Simulation summary

With DFT (LDA), we obtain for a neutral antimony-site vacancy (V_Sb) (site 1 of 4) in monoclinic Ge2 S1 Sb4 Te7 (No. 8) (42-atom simulation cell, with respect to the elemental phases) (remark: doubtful: it includes the strain energy of another functional's geometry) a formation energy of 1.69 eV. Calculations on a neutral S-on-Ag antisite in RbAgZnS2 (Cmme) (40-atom cell, from the pure elements) with PET-OMat-S (machine-learned potential) yield a formation energy of 0.97 eV. With PET-OMAD-S+D3(BJ) (machine-learned potential), we obtain for a neutral titanium antisite on the hafnium site (Ti_Hf) (site 2 of 3) in trigonal Hf3 S1 Se7 Ti1 (No. 156) (36-atom simulation cell, with respect to the elemental phases) a formation energy of 0.60 eV. With DFT (r2SCAN), we obtain for a neutral Si vacancy (site 3 of 4) in SnGeSi4 (P-3m1) (36-atom cell, from the pure elements) (remark: doubtful) a formation energy of 3.37 eV. With optPBE-vdW, we obtain for a neutral hafnium-site vacancy (V_Hf) in orthorhombic hafnium tantalum germanide (Hf₂TaGe₆) (No. 21) (36-atom simulation cell, with respect to the elemental phases) (remark: doubtful: it includes the strain energy of another functional's geometry) a formation energy of 3.03 eV. With DFT (LDA), we obtain for a neutral Hf vacancy (next to 8 Fe) in Hf3Fe2Ni (P4/mmm) (24-atom cell, from the pure elements) (remark: doubtful: it includes the strain energy of another functional's geometry) a formation energy of 4.14 eV. With DFT (r2SCAN), we obtain for a neutral nitrogen-site vacancy (V_N) (next to 1 Al, 2 Ga and 1 In) in tetragonal indium gallium aluminum nitride (InGa₅Al₂N₈) (No. 115) (32-atom simulation cell, with respect to the elemental phases) a formation energy of 3.83 eV. With hybrid DFT (HSE06), we obtain for a neutral cobalt-site vacancy (V_Co) in monoclinic scandium cobalt silicide (Sc₂Co₂Si) (No. 12) (35-atom simulation cell, with respect to the elemental phases) (remark: doubtful: it includes the strain energy of another functional's geometry) a formation energy of 0.78 eV. Calculations on a neutral tantalum self-interstitial (Taᵢ) in hexagonal intermetallic TaAl (No. 194) (Ta-rich case, periodic cell with 36 atoms) with r2SCAN+SOC (remark: doubtful) yield a formation energy of 3.90 eV. Calculations on a neutral arsenic antisite on the gallium site (As_Ga) (site 1 of 2) in orthorhombic indium gallium arsenide (InGa₃As₄) (No. 25) (32-atom simulation cell, with respect to the elemental phases) with DFT (PBEsol) yield a formation energy of 1.94 eV. Calculations on a neutral hydrogen-site vacancy (V_H) (site 3 of 3) in orthorhombic H3 Na1 O2 (No. 61) (48-atom simulation cell, with respect to the elemental phases) with r2SCAN+D3(BJ) yield a formation energy of 2.99 eV. Calculations on a neutral magnesium-site vacancy (V_Mg) (site 1 of 2) in rhombohedral magnesium lead tin sulfide (Mg₂Pb₂SnS₅) (No. 160) (30-atom simulation cell, with respect to the elemental phases) with PET-OMat-S (machine-learned potential) yield a formation energy of 2.97 eV. With DFT (PBEsol), we obtain for a neutral gallium antisite on the antimony site (Ga_Sb) (site 4 of 5) in trigonal As1 Ga2 In4 Sb5 (No. 156) (36-atom simulation cell, with respect to the elemental phases) (remark: doubtful) a formation energy of 1.05 eV. Calculations on a neutral indium-site vacancy (V_In) (next to 4 Sb) in trigonal Al3 In3 P1 Sb5 (No. 156) (36-atom simulation cell, with respect to the elemental phases) with DFT (r2SCAN) (remark: doubtful) yield a formation energy of 2.28 eV. With GAM, we obtain for a neutral sulfur self-interstitial (Sᵢ) in monoclinic Cd5 Hg1 S3 Se3 (No. 8) (36-atom simulation cell, with respect to the elemental phases) (remark: doubtful: it includes the strain energy of another functional's geometry) a formation energy of 1.76 eV. With WC, we obtain for a neutral silver-site vacancy (V_Ag) (next to 4 Ag, 8 Ba and 2 Pd) in monoclinic intermetallic Ba₆PdAg₅ (No. 12) (36-atom simulation cell, with respect to the elemental phases) (remark: doubtful: it includes the strain energy of another functional's geometry) a formation energy of 0.76 eV. With DFT (PBEsol), we obtain for a neutral selenium antisite on the sulfur site (Se_S) (site 3 of 3) in orthorhombic S5 Se3 Zn8 (No. 25) (32-atom simulation cell, with respect to the elemental phases) a formation energy of 0.32 eV. With DFT (PBEsol), we obtain for a neutral nickel-site vacancy (V_Ni) (next to 8 Al) in tetragonal intermetallic IrNi₃CuAl₅ (No. 99) (40-atom simulation cell, with respect to the elemental phases) a formation energy of 1.23 eV. Calculations on a neutral magnesium antisite on the bismuth site (Mg_Bi) in rhombohedral intermetallic Mg₂Pd₄AuBi (No. 166) (32-atom simulation cell, with respect to the elemental phases) with DFT (PBEsol) yield a formation energy of -0.83 eV. With DFT (PBEsol), we obtain for a neutral Pd vacancy (site 3 of 3) in Sr4PtPd5P6 (Immm) (32-atom cell, from the pure elements) a formation energy of 1.20 eV. Calculations on a neutral copper-site vacancy (V_Cu) (next to 9 Cu and 3 Rh) in rhombohedral intermetallic RhCu₅ (No. 155) (Cu-rich case, periodic cell with 24 atoms) with DFT (LDA) (remark: doubtful: it includes the strain energy of another functional's geometry) yield a formation energy of 1.94 eV. With mBEEF, we obtain for a neutral Te vacancy (site 1 of 3) in Ti5Te8 (C2/m) (26-atom cell, Te-rich) (remark: doubtful: it includes the strain energy of another functional's geometry) a formation energy of 2.56 eV. Calculations on a neutral vanadium antisite on the niobium site in tetragonal Ge2 Nb1 Sb2 V1 (No. 99) (24-atom simulation cell, with respect to the elemental phases) with DFT (LDA) (remark: doubtful: it includes the strain energy of another functional's geometry) yield a formation energy of 0.80 eV. With r2SCAN+rVV10, we obtain for a neutral sulfur antisite on the tellurium site (S_Te) (next to 4 Cd) in monoclinic Cd5 Pb1 S3 Te3 (No. 8) (36-atom simulation cell, with respect to the elemental phases) a formation energy of -0.39 eV.